ScHfIr4Si2 in Amm2 by DFT-r2SCAN -> CIELAB lightness 75, a* coordinate in CIELAB color space -5, colour coordinate b* -1, C* 5
CdGa₄P₄S in R3m, no. 160 by DFT-r2SCAN -> principal EFG component Vzz at the Cd site -11.4 ×10²¹ V/m², Cd quadrupolar asymmetry parameter ηQ 0.00, principal EFG component Vzz at the S site 7.35 ×10²¹ V/m², S quadrupolar asymmetry parameter ηQ 0.00, modulus of the sulfur nuclear quadrupole coupling e²Qq/h 12.3 MHz, highest S NQR frequency 6.17 MHz
Ba₄NpO₁₂Ta₃ in Im3̄m, no. 229 by DFT-r2SCAN -> D(EF) with spin-orbit interaction 0.30 per eV per atom
Ge₄LaPd₂Sr in Amm2, no. 38 by DFT-r2SCAN -> ε1 at 633 nm -0.60, imaginary dielectric function ε2(633 nm) 13
V5Mn3 in P4/mmm by DFT-r2SCAN (remark: metallic, and in good metals electrons carry most of the heat) -> ratio of bulk modulus to shear modulus 0.87, longitudinal speed of sound 5.27 km/s, shear wave velocity 3.55 km/s, average sound speed v_avg 3.88 km/s, ΘD 495 K, minimum lattice thermal conductivity 1.3 W m-1 K-1
C₁₄H₁₄OSe in P1̄, no. 2 by r2SCAN+rVV10 -> C 2p PDOS per atom integrated over occupied states 2.8, carbon 2p band centre (filled states only, valence band top at zero) -4.75 eV, H 1s PDOS per atom integrated over occupied states 0.6, hydrogen 1s band centre (filled states only, valence band top at zero) -5.53 eV, O 2p PDOS per atom integrated over occupied states 4.6, oxygen 2p band centre (filled states only, valence band top at zero) -5.14 eV
Fe₂Mn₃ in R3̄m, no. 166 by DFT-r2SCAN (remark: metallic, and in good metals electrons carry most of the heat) -> ratio of bulk modulus to shear modulus 1.82, longitudinal speed of sound 5.05 km/s, shear wave velocity 2.84 km/s, average sound speed v_avg 3.17 km/s, ΘD 396 K, minimum lattice thermal conductivity 1.1 W m-1 K-1
CuS₆Tl₂ in C2/c, no. 15 by r2SCAN+rVV10 -> distance between nearest sulfur atoms 1.97 Å, first-neighbor distance r(Cu–S) 2.24 Å, first-neighbor distance r(Tl–S) 3.05 Å
Ac₂N₆NpPu in P2₁/c, no. 14 by DFT-r2SCAN -> saturation magnetisation μ_0M_s 0.075 T
CuNb₂Pd₉ in P4/mmm, no. 123 by DFT-r2SCAN -> unscreened Drude plasma energy 2.94 eV, minimum unscreened plasma energy over polarizations 2.10 eV, lowest plasmon frequency 8.85 eV, localized surface plasmon resonance quality factor −ε1/ε2 at 633 nm 0.03, solar absorptance αs (opaque) 37 %, luminous transmittance of a 10 nm thick film 12 %
Ba₃PSb in P2₁/c, no. 14 by r2SCAN+rVV10 -> Ba 5p PDOS per atom integrated over occupied states 6.0, barium 5p band centre (filled states only, valence band top at zero) -13.37 eV, Sb 5s PDOS per atom integrated over occupied states 1.8, antimony 5s band centre (filled states only, valence band top at zero) -7.83 eV, Sb 5p PDOS per atom integrated over occupied states 4.9, antimony 5p band centre (filled states only, valence band top at zero) -1.05 eV
F₂H₃K₃O₈S₂ in C2, no. 5 by r2SCAN with spin–orbit coupling -> SOC-induced valence-band spin splitting 2 meV, conduction-band spin splitting 0.00 meV
Mg₃Rh₂ in I4/mmm, no. 139 by DFT-r2SCAN -> Rh 4d PDOS per atom integrated over occupied states 8.9, occupied Rh 4d band center relative to the Fermi level -1.84 eV
NiRh4Ir in Cmc21 by DFT-r2SCAN -> Ni-site μ_spin magnitude (incl. SOC) 0.91 Bohr magnetons, Ir-site μ_spin magnitude (incl. SOC) 0.23 Bohr magnetons, total spin moment M_spin with spin–orbit coupling (SOC) 2.30 μB per formula unit
LaAl2 in P6/mmm by DFT-r2SCAN -> unscreened Drude plasma energy 3.72 eV, minimum unscreened plasma energy over polarizations 3.04 eV, lowest plasmon frequency 12.45 eV, solar absorptance αs (opaque) 50 %, luminous transmittance of a 10 nm thick film 27 %, width of the hyperbolic region 0.00 eV
BiGe₂Se₃Y₆ in C2/m, no. 12 by r2SCAN+rVV10 -> Y 4d projected DOS at the Fermi level (states/eV per Y atom) 0.30, Ge 4s projected DOS at the Fermi level (states/eV per Ge atom) 0.001, Ge 4p projected DOS at the Fermi level (states/eV per Ge atom) 0.076, Bi 6s projected DOS at the Fermi level (states/eV per Bi atom) 0.001, Bi 6p projected DOS at the Fermi level (states/eV per Bi atom) 0.083, Se 4p projected DOS at the Fermi level (states/eV per Se atom) 0.038